| Formula | Space group | Case | Method | Remark | Result |
|---|---|---|---|---|---|
| the reaction CH2C(CH2)CH2O* + O* → CH2C(CH2)CHO* + OH* on Ru(0001) | - | - | optB88-vdW//rev-vdW-DF2 | the same calculation in rev-vdW-DF2 missed its lab check | activation barrier with respect to the separately adsorbed reactants 1.52 eV |
| non-crystalline InGaZnO<sub>4</sub> | - | In atom (bonded to 6 O; 3.42 Å from the defect) at interstitial H (charge -1; as H on metal; nearest metals Zn at 1.7 Å, Ga at 1.7 Å, Ga at 3.1 Å, In at 3.4 Å and In at 3.4 Å) | r2SCAN | such values missed their lab check, which had only other elements; a learned potential made the glass; usually not the lowest form at this charge; includes a lasting rearrangement of the glass; the sign means little, as η is near 1 | C_Q(¹¹⁵In) -314 MHz; quadrupole asymmetry parameter η 0.94 |
| zirconium trialuminide | I4/mmm, #139 | 0.2 at.% excess Al, D023 structure | RPBE + dilute-defect thermodynamics | the same calculation in r2SCAN missed its lab check on diffusion in compounds; may not be converged with the cell's size | effective activation energy for diffusion along c via the Zr antisite-vacancy pair at 300 °C (formation + migration) 7.17 eV |
| amorphous In-Zn oxide (In:Zn = 1:1) | - | In atom (bonded to 6 O at 2.07 to 2.31 Å) (the higher in coupling of 2 such), defect-free, quenched sample 2 | HSE06 on r2SCAN geometries | such values missed their lab check, which had only other elements; a learned potential made the glass | C_Q(¹¹⁵In) 201 MHz |
| Sn-doped tetragonal HfO<sub>2</sub> (P42/nmc) with 6.25% of the cation sites substituted | - | clamped to the polar phase's (111) plane at +2% biaxial strain, in its own lowest orientation, one quasi-random Hf30Sn2O64 cell | HSE06 on r2SCAN+rVV10 geometries | not checked against measurements; the tetragonal cell is distorted, and is tetragonal only on average | calculated E<sub>gap</sub> (counting any defect levels) 5.99 eV |
| atomistic model 4 of SiO<sub>2</sub> on the (001) surface of silicon | - | Si atom (bonded to 4 O at 1.59 to 1.81 Å; 2.5 Å from the defect's centre; 3.0 Å into the amorphous SiO2 from the interface) at a Si dangling bond (backed by three O) (charge +1; 3.4 Å into the amorphous SiO2 from the interface) in a stack | HSE06 ΔSCF | atoms' shifts narrowly missed their lab check; one small model of the interface; the frozen core made Si's shifts 12% too large in test molecules | Si 2p core-level shift relative to the same atom in the defect-free structure 1.97 eV |
| MFM capacitor of tetragonal (P4mm) PbTiO<sub>3</sub> (001) with its Ru-terminated RuAl(001) top and bottom electrodes shorted | - | 17 cation planes thick, ending in PbO, CsCl-type RuAl strained to fit the film, abrupt single-domain model, at the interface that the polarization points toward | r2SCAN+rVV10 | not checked against measurements; the electrode is strained by up to 8.0% | surface density of contacts between the film's Pb and the electrode's Ru 6.6 per nm²; shortest contact distance between film Pb and electrode Ru atoms 2.67 angstrom; average Pb(film)–Ru(electrode) contact distance 2.67 angstrom |
| silicon dioxide | P3<sub>1</sub>21, #152 | α-quartz structure, in shear on (01-11) along [-12-1-3], other stresses relaxed | r2SCAN | not checked against measurements; another distortion may set in much earlier; the indices depend on the axes' setting, which may be turned 180° about c from the usual one | engineering shear strain γ at the ideal shear strength 43.8 % |
| CH<sub>2</sub>OH* on the Si-terminated hexagonal MoSi<sub>2</sub>(10-11) surface | - | - | rev-vdW-DF2 | the surface itself rearranges | q<sub>ads</sub> (Bader) -0.65 e; ΔWF on adsorption, 1.07 nm² per adsorbate -0.49 eV; upper end of the adsorbate's harmonic vibrational spectrum 3252 cm^-1 |
| solid Ge3NH9 (SMILES [GeH3][N]([GeH3])[GeH3]) | - | molecular crystal, space group P-1, 2 formula units per primitive cell, hypothetical packing copied from the Si analogue | PBE0-D4//rev-vdW-DF2 | the same calculation in rev-vdW-DF2 missed its lab check on differences between like compounds; melting and decomposition are ignored | log10 vapour pressure (Pa) at -125 °C -6.5; log10 vapour pressure (Pa) at -75 °C -1.1; log10 vapour pressure (Pa) at -25 °C 2.1; log10 vapour pressure (Pa) at 25 °C 4.2; solid–vapour equilibrium temperature at 1 Torr 249 K |
| gas-phase reaction SiBr4 + H2O → SiBr3(OH) + HBr | - | - | ωB97M-V//PBE0-D3(BJ) | not checked against measurements; the barrier from the reactants' complex may be much higher | ΔH‡ (298 K), one step, relative to separated reactants 77.8 kJ/mol; single-step Gibbs energy of the transition state relative to separated reactants at 298 K and 1 bar 119 kJ/mol; single-step Gibbs energy of the transition state relative to separated reactants at 500 K and 1 bar 147 kJ/mol; single-step Gibbs energy of the transition state relative to separated reactants at 700 K and 1 bar 175 kJ/mol |
| isolated neutral Sc–Hf atom pair | - | lowest electronic state found, head-on collision, by centre-of-mass energy | scalar-relativistic ωB97M-V | not checked against measurements; lacks spin-orbit coupling, which matters here | r<sub>min</sub> at 1 eV 1.923 angstrom; r<sub>min</sub> at 3 eV 1.782 angstrom; r<sub>min</sub> at 10 eV 1.574 angstrom; r<sub>min</sub> at 30 eV 1.342 angstrom; r<sub>min</sub> at 100 eV 1.068 angstrom |
| wurtzite GaN | P63mc | Ta on Ga's site, charge +2, no free-carrier scattering, 1e20 defects/cm³, 300 K, relaxation-time approximation | PBEsol (partly with r2SCAN force constants) + T-matrix and Boltzmann transport | the same calculation in r2SCAN missed its lab check on dopants that give free carriers; the defect's scattering is probably a little low; from a small supercell, whose images affect the defect strongly | phonon frequency at 50% thermal conductivity accumulation 1.9 THz; mean free path below which phonons carry 50% of the heat 690 nm |
| polar orthorhombic (Pca21) Hf0.5Zr0.5O2 with La on 6.25% of the cation sites, Ga on 6.25% of the cation sites and compensating vacancies on 3.12% of the O sites | - | stress-free, one quasi-random Hf14Zr14La2Ga2O62 cell, single domain, axis 1 the long one and 3 along the polarization as counted from fluorite | LDA | not checked against measurements | piezoelectric tensor component e<sub>33</sub> -1.46 C/m2; piezoelectric tensor component e<sub>31</sub> -0.72 C/m2; piezoelectric tensor component e<sub>32</sub> -1.34 C/m2; piezoelectric tensor component e<sub>15</sub> -0.03 C/m2; piezoelectric tensor component e<sub>24</sub> 0.50 C/m2 |
| a-InGaZnO (In:Ga:Zn = 1:1:2) | - | Zn atom (bonded to 4 O at 1.97 to 2.08 Å), defect-free, quenched sample 4 | HSE06 on r2SCAN geometries | such values missed their lab check; a learned potential made the glass | ⁶⁷Zn C_Q -18.9 MHz |
| diamond cubic silicon | - | boron substitutional neighboring a vacancy, charge -1, spin 1, about C3v symmetry, nucleus: B with 3 Si at 2.04 Å, part of the defect, 4.16 Å from the atom with the most spin | PBEsol on HSE06 geometries | - | a<sub>iso</sub>(¹¹B) -0.27 MHz; ¹¹B anisotropic hyperfine constant b (A∥ = a + 2b) -0.27 MHz; e²qQ/h for ¹¹B 3.57 MHz; net spin within the atom's Voronoi cell 0.006 electrons |
| CF<sub>3</sub> on CO/Rh(111) at a precoverage of 4.0 CO/nm² | - | 1.01 nm² cell | rev-vdW-DF2 | this method missed its lab check on clean surfaces | formation energy relative to HF(g), CH<sub>4</sub>(g) and H<sub>2</sub>(g) 2.20 eV; change in E<sub>ads</sub> with respect to the pristine surface (positive = less strongly bound) 0.10 eV |
| iridium | Fm-3m, #225 | in compression along [100], other stresses relaxed | r2SCAN | - | initial modulus of elasticity 492 GPa |
| gaseous Se(vinyl) | - | name: vinylselenium | ωB97X-D3(BJ) | - | Se–C interatomic distance (central atom to ligand) 1.857 angstrom |
| EtSH adsorbed on fluorinated rutile TiO2(110), with 5.2 terminal F and 5.2 bridging F per nm² | - | coverage 0.87 per nm², intact | rev-vdW-DF2//r2SCAN+rVV10 | not checked against measurements; depends on the slab's thickness; the surface is metastable, as it has a lower form | adsorbate binding energy E<sub>b</sub> (more negative = stronger binding) -0.38 eV |
| gaseous bis(ethylcyclopentadienyl)ruthenium (Ru(EtCp)2) | - | C atom (bonded to H, 2 C and Ru; the higher in binding energy of 2 such; one of 4 alike), isolated molecule | r2SCAN on r2SCAN+rVV10 geometries | - | ground-state Bader charge of C -0.15 e; Bader charge of C with the core hole (hole charge included) -1.19 e |
| isolated neutral F–Rb atom pair | - | lowest electronic state found, relative to the separate atoms | scalar-relativistic MP2 | not checked against measurements | interaction energy at a separation of 1 Å 49.75 eV; interaction energy at a separation of 1.1 Å 30.57 eV; interaction energy at a separation of 1.2 Å 18.95 eV; interaction energy at a separation of 1.3 Å 11.42 eV; interaction energy at a separation of 1.4 Å 6.182 eV; interaction energy at a separation of 1.5 Å 2.403 eV |
| cluster of 5 Ag atoms on Cu(111) | - | unreacted with the surface | r2SCAN+rVV10 | this method missed its lab check | energy of the heaped or upright form less the flat-lying form 0.54 eV |
| zinc blende gallium(III) phosphide | - | chlorine incorporated on the phosphorus sublattice | r2SCAN with HSE06 band edges | a charge may not be stable | E(-/2-) - E<sub>VBM</sub> 2.25 eV; E<sub>CBM</sub> - E(-/2-) 0.01 eV |